* Si(111), with one H on each top Si atom, then modified (added HF: 5.2 per nm²), recoil ejection of SiF3 from the surface, kick along the outward normal to the group SiF3 as a whole, which has 1 Si-Si bond to the surface and whose Si lies 1.13 Å below the highest atom, 1.15 nm² cell at 0 K, one trajectory after a recoil of 6.271 eV: r2SCAN molecular dynamics kinetic energy of the SiF3 along the normal (at 14.8 fs) 5.87 eV, kinetic energy of the SiF3 along the normal (at 28.3 fs) 5.08 eV, kinetic energy of the SiF3 along the normal (at 43.3 fs) 4.12 eV, kinetic energy of the SiF3 along the normal (at 61.3 fs) 3.04 eV, kinetic energy of the SiF3 along the normal (at 82.3 fs) 1.97 eV, kinetic energy of the SiF3 along the normal (at 109.3 fs) 1.00 eV